DFT results

interstitial H at the (101) twin boundary in monoclinic HfO2, charge -1, one solute atom per 0.82 nm² by HSE06 (remark: not checked against measurements; no finite-size charge correction) -> most negative segregation energy from an interstitial site in bulk HfO2 (negative if segregation is favoured) -0.43 eV